Calculated properties

- C2GaNb4 (space group Cmcm): PBEsol+DMFT at 600 K with a fixed double counting, paramagnetic paramagnet's gap by DMFT 0.0 eV, mass enhancement by DMFT 1.08, electronic heat capacity coefficient γ by DMFT, per formula unit 8.1 mJ/(mol K²), largest instantaneous local moment along one axis by DMFT 1.69 μB, paramagnet's largest lasting local moment along one axis by DMFT 0.09 μB
- Y3Fe4Ni2Ge6 (space group I4/mmm): r2SCAN shear modulus 56 GPa, Young's modulus 144 GPa
- CNReW (space group P6_3/mmc): r2SCAN density 15.67 g/cm³, cohesive energy 7.16 eV/atom, states at Fermi level 0.214 per eV per atom
- HMn2Ti2 (space group P4/mmm): r2SCAN shear modulus 71 GPa, Young's modulus 172 GPa